Computed values

With DFT-HSE06, we obtain for rhombohedral Ga<sub>2</sub>Al<sub>3</sub>P<sub>2</sub>Sb<sub>3</sub> (space group #160) (at 1.5 GPa) a ΔV/V of -2.161 %. Calculations on tetragonal MoFe<sub>3</sub>Si<sub>2</sub> (space group #123) with DFT (LDA) yield a near-Fermi-level density of states (DOS, window half-width ≈ 0.2 eV) of 0.548 states/eV per atom. With r2SCAN+rVV10, we obtain for tetragonal Cr<sub>5</sub>NiPt<sub>2</sub>N<sub>2</sub> (space group #139) a near-Fermi-level density of states (DOS, window half-width ≈ 0.4 eV) of 0.932 states/eV per atom, an electron spin polarization in an energy window around E<sub>F</sub> of 27.11 % and a highest spin moment of any atom of 2.587 μ_B. Calculations on orthorhombic HfWTi<sub>2</sub>C<sub>4</sub> (space group #47) with r2SCAN+SOC yield a formation energy of -0.81 eV/atom. Calculations on monoclinic GaAl<sub>3</sub>As<sub>3</sub>Sb (space group #8) (-0.5% biaxial strain in the (100) plane) with DFT-r2SCAN yield a lowest q = 0 optical phonon frequency ν<sub>opt</sub> (minus sign if imaginary) of 60.90 1/cm. With DFT-r2SCAN, we obtain for rhombohedral In<sub>3</sub>Al<sub>2</sub>NSb<sub>4</sub> (space group #160) a cell volume per atom of 28.6 Å3/atom. With MACE-MPA-0 (machine-learned potential), we obtain for Sc6In2GaS3 (space group C2/m) a formation energy of -1.17 eV/atom. With SevenNet-0 (machine-learned potential), we obtain for monoclinic MnFe<sub>2</sub>S<sub>4</sub> (space group #12) a Θ<sub>D</sub> (elastic) of 585.6 K.